First-principles data

* one K atom on free-standing pristine monolayer InSe: HSE06+rVV10 on r²SCAN+rVV10 geometries (remark: the same calculation in r2SCAN+rVV10 missed its lab check; may not be converged) binding energy (at its deepest site, against the free atom, positive if bound) 1.58 eV, energy relative to the free atom (at the transition state for passing through) 1.02 eV
* Hf0.5Zr0.5O2:Ge (Pca2₁, Ge on 6.25% of cation sites), (001) film at -1% biaxial strain, one quasi-random Hf15Zr15Ge2O64 cell: HSE06 on r²SCAN+rVV10 geometries (remark: not checked against measurements) calculated band gap (counting any defect levels) 5.51 eV
* 2 Ru(CO)5 (g) + 3 SiH3N(CH3)2 (g) → Ru2Si3 (s) + 3 CH3NCH2 (g) + 10 CO (g) + 6 H2 (g): RPBE//rev-vdW-DF2 (remark: this method missed its lab check, putting depositions too far uphill) electronic reaction energy 6.93 eV, reaction free energy with each gas at 1 bar (200 °C) -2.98 eV, reaction free energy with each gas at 1 bar (300 °C) -4.79 eV, reaction free energy with each gas at 1 bar (400 °C) -6.60 eV
* aqueous reaction H2O + H8O6Si4 (SMILES O[Si]1(O)O[SiH2]O[SiH2]O[SiH2]O1) → Si(OH)3(OSiH2OSiH2OSiH2OH), undissociated molecules at 1 mol/L in pure water, no explicit solvent: PBE0-D3(BJ)/SMD//B3LYP-D4 (remark: checked against only a few measurements) Gibbs energy of reaction at 25 °C 26.9 kJ/mol
* amorphous indium gallium zinc oxide with an atomic ratio of In:Ga:Zn = 1:1:2, O atom (bonded to 1 Ga and 3 Zn; 2.99 Å from the defect) at an O vacancy (charge 0; the missing O was bonded to 1 In, 1 Ga and 2 Zn; nearest metals Zn at 1.6 Å, In at 1.9 Å, Zn at 2.3 Å, Ga at 2.5 Å and Zn at 3.2 Å): LAK on r²SCAN geometries (remark: such values missed their lab check; a learned potential made the glass; it may ionize in a larger cell; includes a lasting rearrangement of the glass) quadrupole coupling C_Q of ¹⁷O -2.31 MHz
* NH2 on anatase TiO2(101) fluorinated to 5.2 nm⁻² terminal F plus 5.2 nm⁻² bridging F, coverage 0.86 per nm², intact: r²SCAN+rVV10 deformation energy of the surface 0.85 eV, deformation energy of the adsorbate 0.04 eV, interaction energy of the deformed adsorbate and surface -1.43 eV, nonlocal dispersion term of the adsorption energy -0.15 eV, zero-point energy change on adsorption 0.14 eV, highest harmonic wavenumber of the adsorbate 3536 cm-1
* Ta (Im-3m), free-standing 1.17 nm thick (110) film, 5 atomic layers, with 6.5 Cl atoms/nm² adsorbed in an ordered layer on the top face: PBEsol on rescaled r²SCAN geometries (remark: this method missed its lab check on elements' work functions) work function (mean of the top and bottom faces) 4.50 eV
* reaction SiH3N(CH3)2* → N(CH3)2* + SiH3* on Si/Ti-terminated C54-TiSi2(131) (axes a < b < c): optB88-vdW//rev-vdW-DF2 (remark: the same calculation in rev-vdW-DF2 missed its lab check) activation barrier from the adsorbed reactant 0.06 eV, energy of the transition state relative to the gas-phase reactant -1.72 eV
* amorphous indium gallium zinc oxide with an atomic ratio of In:Ga:Zn = 10:1:1, Ga atom (with a share of the trapped electrons; neighbours O at 1.85 and 1.86 Å; nearest metal In at 2.90 Å; 2.86 Å from the defect) at an O vacancy holding one H (charge -1; as H on metal; the missing O was bonded to 3 In; nearest metals In at 2.1 Å, In at 2.2 Å, In at 2.4 Å, Ga at 2.9 Å and In at 3.5 Å): r²SCAN ΔSCF (remark: not checked against measurements; a learned potential made the glass; it may ionize in a larger cell; metals trap two of the electrons, and in HSE06 such forms are almost never as stable as charge +1; includes a lasting rearrangement of the glass; without the cell's charged background, about 0.2 eV higher per unit of positive charge) core-level Ga 2p binding-energy shift (relative to its element's mean in the defect-free film) -0.41 eV
* silanol-terminated alpha-quartz SiO2(0001) (9.7 OH nm⁻², all geminal), ordered monolayer of the aminosilane C6H17NSi (O-H* + R-SiMe2(NMe2) → O-SiMe2R* + HNMe2, R = ethyl), 1.95 molecules per nm², 2 per cell: r²SCAN+rVV10 on rev-vdW-DF2 geometries (remark: this kind of calculation missed its lab check; such changes were mostly too negative) change in work function on coating (the step in the vacuum level, with no band bending) -0.97 eV
* a 5-atom Al cluster on bare TiN(100), unreacted with the surface: PBEsol (remark: the same calculation in r2SCAN+rVV10 missed its lab check; a larger cell may hold a lower, longer shape) energy of the heaped or upright form less the flat-lying form 0.31 eV
* gas-phase dissociative ionization e⁻ + i-C3F7OCH3 → CF3CF(O)CF3⁺ (rearranged) + CH3 + 2 e⁻, parent molecule: heptafluoroisopropyl methyl ether: B2GP-PLYP-D3(BJ)//ωB97X-D3(BJ) (remark: this method's mean absolute error is over its lab check's limit) thermochemical threshold energy at 0 K 11.60 eV
* Ta2O5 (amorphous), reaction Ta-O + NH3 → Ta-NH2 + H-O of one molecule with one Ta-O bond, at one 2.04 Å bond picked for a low transition state, with the attacked Ta bonded to 6 O, and the leaving O to 2 Ta at an angle of 110° to the bond: r²SCAN+rVV10 (remark: a learned potential made the glass; other bonds change too) zero-point correction to the energy of the molecule beside the bond before it reacts (relative to the free gas and the empty glass) 0.16 eV
* loss of one H atom from adsorbed CH2C(C)CH to the Ru(0001) surface, leaving CH2C(C)C* and H*: harmonic transition-state theory on optB88-vdW//rev-vdW-DF2 (remark: the same calculation in rev-vdW-DF2 missed its lab check on barriers) log10 of the forward rate constant in s⁻¹ (200 °C) 5.5, log10 of the forward rate constant in s⁻¹ (300 °C) 6.8, log10 of the forward rate constant in s⁻¹ (400 °C) 7.8, log10 of the backward rate constant in s⁻¹ (300 °C, per site at unit coverages) 8.5
* CoSi2 (cobalt disilicide) (Fm-3m, no. 225), Co–vacancy pair on the Si sublattice: RPBE + transition-state theory with r²SCAN vibrations (remark: the same calculation in r2SCAN missed its lab check on diffusion in compounds; its lowest form is 2 × Si vacancy plus Co interstitial; the vibrations may not be converged with the k-points; a lower path may exist) log10 of the defect's own diffusion coefficient in cm²/s at 300 °C -17.2
* gas-phase oxidative addition Ir(MeCp) + HCl → IrH(MeCp)Cl: ωB97M-V//ωB97X-D3(BJ) (remark: this method missed its lab check on transition metals' reaction enthalpies; strong spin-orbit coupling is left out) reaction enthalpy at 298 K -342.8 kJ/mol, Gibbs energy of reaction at 100 °C and 1 bar -283.2 kJ/mol, Gibbs energy of reaction at 200 °C and 1 bar -266.9 kJ/mol, Gibbs energy of reaction at 300 °C and 1 bar -250.5 kJ/mol, Gibbs energy of reaction at 400 °C and 1 bar -234.3 kJ/mol
* single Ca atom on suspended single-layer 1H-WS2 with one V_S in the top face, where it lands from below: r²SCAN+rVV10 Bader charge of Ca 1.51 e, Hirshfeld moment of Ca 0.00 μB, net spin moment 0 μB, shortest Ca-S distance 2.60 Å, shortest Ca-W distance 3.38 Å
* the gas-phase dissociative ionization e⁻ + SiF4(thf) → SiF3(thf)⁺ + F + 2 e⁻, thf: tetrahydrofuran: r²SCAN-D4//ωB97X-D3(BJ) (remark: not checked against measurements) thermochemical threshold energy at 0 K 11.79 eV
* monoclinic hafnium oxide (P21/c, no. 14), interstitial Cu atom, net spin 1 μB at charge 0 and 0 μB at charge -1: HISS (remark: one charge is never the lowest (negative U); the host also self-traps holes; such values missed their lab check) emission width at 0 K (hole capture at charge -1) 0.52 eV
* bare Ir(111), reaction MoOCl4 → MoOCl3* + Cl*, 1.02 nm² cell, gas at 10 Pa: transition-state theory on optB88-vdW//r²SCAN+rVV10 (remark: r2SCAN+rVV10 missed its lab check on sticking probabilities; a lower, reacted state exists; other bonds change too) log10 of the reverse rate constant in s⁻¹ (250 °C) 9.9
* H/Si(100)-(2×1) at one H per dimer atom, reaction Si-H* + Si2Cl6 → Si-Cl* + SiH(SiCl3)Cl2, 1.18 nm² cell, gas at 10 Pa: transition-state theory on optB88-vdW//r²SCAN+rVV10 (remark: r2SCAN+rVV10 missed its lab check on sticking probabilities) log10 of the net rate per site in s⁻¹, ignoring competing reactions (150 °C) -10.4, log10 of the net rate per site in s⁻¹, ignoring competing reactions (250 °C) -8.6, log10 of the net rate per site in s⁻¹, ignoring competing reactions (350 °C) -7.3, log10 of the net rate per site in s⁻¹, ignoring competing reactions (450 °C) -6.3
* wz-ZnO with a cation-site Be concentration of 33.3%, stress-free, one quasi-random Zn32Be16O48 cell, single domain: r2SCAN (remark: the same calculation in r2SCAN+rVV10 missed its lab check) piezoelectric constant d33 6.2 pm/V, piezoelectric constant d31 -3.3 pm/V, piezoelectric constant d15 -6.4 pm/V, piezoelectric constant d33,f of a clamped film (along c) 3.28 pm/V
* bixbyite indium oxide (Ia-3, no. 206), Ga-for-In substitution neighboring the In vacancy, charge 0, spin 1/2, on the In site with 6 O at a mean 2.19 Å and the In site with 6 O at a mean 2.19 Å, about C1 symmetry, nucleus: O with 1 O at 1.31 Å and 2 In at 2.45 to 2.49 Å, with the most spin: r²SCAN on HSE06 geometries (remark: the sign means little, as η is near 1) quadrupole coupling eQVzz/h of ¹⁷O -14.1 MHz
* gaseous MoF3(NH2), name: amidotrifluoromolybdenum: binary-encounter-Bethe (BEB) theory on Hartree-Fock orbitals with an ωB97M-V threshold (remark: not checked against measurements; Hartree-Fock's electronic state may differ from DFT's) electron-impact ionization rate coefficient (Maxwellian electrons, kT = 2 eV) 1.1e-16 m³/s, electron-impact ionization rate coefficient (Maxwellian electrons, kT = 3 eV) 8.8e-16 m³/s, electron-impact ionization rate coefficient (Maxwellian electrons, kT = 5 eV) 6.6e-15 m³/s, electron-impact ionization rate coefficient (Maxwellian electrons, kT = 10 eV) 4.3e-14 m³/s
* loss of one H atom from adsorbed CH3C(O)N to the Cu(111) surface, leaving CH2C(O)N* and H*: rev-vdW-DF2 (remark: not checked against measurements) reaction energy (each species adsorbed separately) 1.29 eV
* amorphous InGaZnO4 (cooled at 270 K/ps), O atom (neighbours Ga at 1.77 Å (which has 4 O), Ga at 1.86 Å (4 O), In at 2.10 Å (5 O); 3.3 Å from the defect) at an O vacancy (charge +2; the missing O was bonded to 1 In and 2 Ga; nearest metals Ga at 2.1 Å, In at 2.2 Å, Ga at 2.4 Å, Zn at 3.0 Å and Ga at 3.0 Å), 1 eV broadening, energy scale calibrated to ZnO's measured peak: r²SCAN with half a core hole (remark: not checked against measurements; a learned potential made the glass; includes a lasting rearrangement of the glass) peak cross-section of the O K-edge absorption (1st of 3 peaks) 1.10 Mb, peak cross-section of the O K-edge absorption (2nd of 3 peaks) 1.08 Mb, peak cross-section of the O K-edge absorption (3rd of 3 peaks) 0.45 Mb
* unimolecular decomposition of PtBr2(g) to PtBr(g) and Br(g): r²SCAN-D4//ωB97X-D3(BJ) (remark: not checked against measurements) bond dissociation energy at 0 K 3.69 eV
* the sublimation Cu4(C6H15SSi)4(s) → Cu4(C6H15SSi)4(g) (C6H15SSi has SMILES CC(C)(C)[Si](C)(C)[S-]), molecular crystal, space group P-1, 2 formula units per primitive cell: r²SCAN+rVV10//rev-vdW-DF2 (remark: the same calculation in rev-vdW-DF2 missed its lab check on differences between like compounds) static sublimation energy (no vibrations) 203.5 kJ/mol, sublimation enthalpy at 298 K (estimated as the static energy minus 2RT) 198.6 kJ/mol
* gas-phase dissociation Mo(NtBu)2Me2 → Mo(NtBu)Me2 + NtBu: ωB97M-V//ωB97X-D3(BJ) (remark: not checked against measurements; the double hybrid and the other functionals disagree) bond dissociation energy at 0 K 4.92 eV
* TaN(10-11) surface reaction Ta(NH3)Cl* → Ta(NH2)Cl* + H* (ε phase, N-terminated slab): optB88-vdW//rev-vdW-DF2 (remark: the same calculation in rev-vdW-DF2 missed its lab check) activation barrier from the adsorbed reactant 0.59 eV
* C14 Laves phase Mg2Cu3Si, (10-11) top surface, current in that plane and perpendicular to [-12-10], single crystal with fully diffuse surfaces: r²SCAN + a Boltzmann size-effect model (remark: not checked against measurements; its bulk resistivity comes from a calculation that missed its lab check) thin-film resistivity at 295 K (5 nm thick) 15.7 μΩ cm, thin-film resistivity at 295 K (10 nm thick) 11.3 μΩ cm, thin-film resistivity at 295 K (20 nm thick) 8.64 μΩ cm
* nitrogen vacancy near the Si3N4/Si(111) interface, 1.2 Å into the amorphous Si3N4 from interface 2, at a site bonded to 3 Si: HSE06 (remark: one site in one model) net spin moment (charge state +1) 0.00 μB, shortest distance across the vacancy, Si-Si (charge state +1) 2.72 Å